- K$_{2}$NaOCl (space group Amm2): r2SCAN+rVV10 distance to the convex hull 61 meV atom⁻¹, energy of cohesion 3.06 eV/atom, mass density 2.15 g/cc